GaN(0001) surface with spectator H adatoms away from the reaction site, reaction OH* + H* → O* + H2(g) (elimination from an adsorbed fragment; the group's H leaves with the other site's H) at two neighbouring top atoms (Ga-OH and Ga-H), H on three top atoms in four, 1.05 nm² cell; r²SCAN+rVV10 (remark: not checked against measurements; the surface rearranged as it relaxed); barrier height 1.43 eV; reverse activation barrier measured from the adsorbed final state 0.29 eV
tetragonal (P42/nmc) Hf0.5Zr0.5O2 with Mg on 3.12% of the cation sites and compensating vacancies on 1.56% of the O sites, stress-free, one quasi-random Zr16Hf15MgO63 cell; r²SCAN+rVV10 (remark: this method missed its lab check; the cell is held, and may deform if free; functionals disagree widely); ⟨ε^S⟩, static relative permittivity 62.5; smallest principal component of the clamped static dielectric tensor 18.8; intermediate principal static dielectric constant at constant strain 77.4; largest principal static relative permittivity ε^S 91.3
non-crystalline La2Si2O7, reaction La-O + HF → La-F + H-O of one molecule with one La-O bond, at one 2.38 Å bond picked for a low transition state, with the attacked La bonded to 6 O, and the leaving O to 1 Si and 2 La at angles of 105° and 138° to the bond; PBE0-D3(BJ) on r²SCAN+rVV10 geometries (remark: a learned potential made the glass; the molecule falls apart with no barrier; the attacked bond doesn't fully break); calculated zone-centre energy gap of the cell at the product geometry 6.71 eV
3C-SiC [F-43m], Ni on Si's site, net spin 0 μB at charge +2 and 1 μB at charge +1; HISS (remark: such values missed their lab check); vertical PL energy, conduction band electron captured by the defect at q = +2 2.34 eV; E_opt (vertical), hole photoionization to the valence band from charge +2 0.41 eV